First-principles data

hcp magnesium, +4.5% equibiaxial strain in (10-10), other strain components zero
functional: PET-OMAD-S (machine-learned potential)
energy relative to the unstrained cell: 21.03 meV/atom
mean in-plane stress, positive in tension: 3.019 GPa

zinc-blende boron phosphide, uniaxial [111] strain of -3%, laterally clamped
functional: DFT (PBEsol)
energy relative to the unstrained cell: 15.15 meV/atom
uniaxial stress, positive in tension: -13.57 GPa

InAl2NAs2 (I-4m2), -1% biaxial strain in the (001) plane
functional: DFT (PBEsol)
energy relative to the unstrained cell: 1.558 meV/atom
mean in-plane stress, positive in tension: -1.296 GPa

rock-salt cesium fluoride (#225), biaxially strained by -1% in the (001) plane
functional: PET-OMAD-S (machine-learned potential)
energy relative to the unstrained cell: 0.901 meV/atom
mean in-plane stress, positive in tension: -0.569 GPa

zinc oxide (#216), uniaxial strain ∥ [110]: -1.2%
functional: PET-MAD-S 1.6 (machine-learned potential)
energy relative to the unstrained cell: 0.647 meV/atom
uniaxial stress, positive in tension: -1.406 GPa

normal spinel magnesium aluminate, uniaxial strain ∥ [001]: -1%
functional: rigid-ion Morse (force field)
energy relative to the unstrained cell: 0.347 meV/atom
uniaxial stress, positive in tension: -1.171 GPa

ordered Ga0.5Al0.5P (#156), biaxially strained by +2% in the (0001) plane
functional: GFN1-xTB (tight binding)
energy relative to the unstrained cell: 8.196 meV/atom
mean in-plane stress, positive in tension: 2.880 GPa

zinc-blende CdTe (F-43m), +3% biaxial strain in the (001) plane
functional: Stillinger-Weber (force field)
energy relative to the unstrained cell: 8.560 meV/atom
mean in-plane stress, positive in tension: 1.290 GPa

AlBN2 (#115), biaxially strained by +1.5% in the (001) plane
functional: DFT (LDA)
energy relative to the unstrained cell: 5.612 meV/atom
mean in-plane stress, positive in tension: 7.404 GPa

diamond (carbon), biaxially strained by +1.6% in the (001) plane
functional: GFN1-xTB (tight binding)
energy relative to the unstrained cell: 10.36 meV/atom
mean in-plane stress, positive in tension: 18.24 GPa

beta-tin (#141), +2% equibiaxial strain in (001), other strain components zero
functional: GFN1-xTB (tight binding)
energy relative to the unstrained cell: 14.13 meV/atom
mean in-plane stress, positive in tension: 4.866 GPa

Mg2Si (Fm-3m), +3% uniaxial strain along [001], other dimensions held
functional: DFT (PBEsol)
energy relative to the unstrained cell: 6.214 meV/atom
uniaxial stress, positive in tension: 3.364 GPa

Cu2Al3 (#164), +2% equibiaxial strain in (0001), other strain components zero
functional: PET-MAD-S 1.6 (machine-learned potential)
energy relative to the unstrained cell: 9.492 meV/atom
mean in-plane stress, positive in tension: 4.969 GPa

niningerite (magnesium sulfide), applied [110]–[001] shear of +1.5%
functional: DFT (PBE)
energy relative to the unstrained cell: 0.681 meV/atom
shear stress: 0.813 GPa

SnGe (F-43m), -1.5% biaxial strain in the (001) plane
functional: GFN1-xTB (tight binding)
energy relative to the unstrained cell: 2.782 meV/atom
mean in-plane stress, positive in tension: -1.070 GPa

rhombohedral antimony (#166), biaxially strained by +1% in the (10-10) plane
functional: PET-OMAD-S (machine-learned potential)
energy relative to the unstrained cell: 1.249 meV/atom
mean in-plane stress, positive in tension: 0.677 GPa

Ta2Si (I4/mcm), +1% biaxial strain in the (110) plane
functional: PET-OMAD-S (machine-learned potential)
energy relative to the unstrained cell: 3.248 meV/atom
mean in-plane stress, positive in tension: 3.229 GPa

ordered Ge0.5Si0.5C (#160), biaxially strained by +1.6% in the (0001) plane
functional: PET-MAD-S 1.6 (machine-learned potential)
energy relative to the unstrained cell: 7.967 meV/atom
mean in-plane stress, positive in tension: 6.747 GPa

layered LiRhO2, uniaxial strain ∥ [11-20]: +0.8%
functional: PET-OMat-S (machine-learned potential)
energy relative to the unstrained cell: 0.317 meV/atom
uniaxial stress, positive in tension: 1.346 GPa

omega-titanium, uniaxial strain ∥ [1-100]: +0.5%
functional: PET-OMAD-S (machine-learned potential)
energy relative to the unstrained cell: 0.184 meV/atom
uniaxial stress, positive in tension: 0.761 GPa

wurtzite zinc sulphide (#186), biaxially strained by -2% in the (11-20) plane
functional: Stillinger-Weber (force field)
energy relative to the unstrained cell: 5.576 meV/atom
mean in-plane stress, positive in tension: -2.435 GPa

strontiofluorite (strontium fluoride), biaxially strained by -1.6% in the (001) plane
functional: DFT (PBEsol)
energy relative to the unstrained cell: 4.122 meV/atom
mean in-plane stress, positive in tension: -2.272 GPa

wurtzite gallium nitride (#186), biaxially strained by +0.8% in the (11-20) plane
functional: Stillinger-Weber (force field)
energy relative to the unstrained cell: 1.767 meV/atom
mean in-plane stress, positive in tension: 3.053 GPa

magnesium germanium nitride (#160), +1.5% equibiaxial strain in (0001), other strain components zero
functional: optB88-vdW
energy relative to the unstrained cell: 5.423 meV/atom
mean in-plane stress, positive in tension: 4.285 GPa

rock-salt strontium selenide (#225), biaxially strained by -3% in the (001) plane
functional: DFT (r2SCAN)
energy relative to the unstrained cell: 23.42 meV/atom
mean in-plane stress, positive in tension: -4.231 GPa

α-quartz SiO2 (P3121), -1% biaxial strain in the (0001) plane
functional: BKS (force field)
energy relative to the unstrained cell: 0.755 meV/atom
mean in-plane stress, positive in tension: -0.969 GPa

ordered Sn0.5Ge0.25Si0.25 (#115), uniaxial strain ∥ [001]: +1%
functional: RPBE
energy relative to the unstrained cell: 0.524 meV/atom
uniaxial stress, positive in tension: 0.601 GPa

GaAlPSb (#25), uniaxial strain ∥ [010]: -1.2%
functional: TPSS
energy relative to the unstrained cell: 1.164 meV/atom
uniaxial stress, positive in tension: -1.280 GPa

boron nitride (#216), uniaxial [001] strain of +3.6%, laterally clamped
functional: PET-OMat-S (machine-learned potential)
energy relative to the unstrained cell: 17.24 meV/atom
uniaxial stress, positive in tension: 25.95 GPa

moissanite-6H (silicon carbide), biaxially strained by +1.6% in the (11-20) plane
functional: MEAM (force field)
energy relative to the unstrained cell: 7.818 meV/atom
mean in-plane stress, positive in tension: 7.444 GPa

GaBP2 (#160), uniaxial [11-20] strain of +4.5%, laterally clamped
functional: PET-MAD-S 1.6 (machine-learned potential)
energy relative to the unstrained cell: 19.11 meV/atom
uniaxial stress, positive in tension: 8.316 GPa

rock-salt sodium chloride, uniaxial [110] strain of +1.6%, laterally clamped
functional: PBE+D3(BJ)
energy relative to the unstrained cell: 0.834 meV/atom
uniaxial stress, positive in tension: 0.742 GPa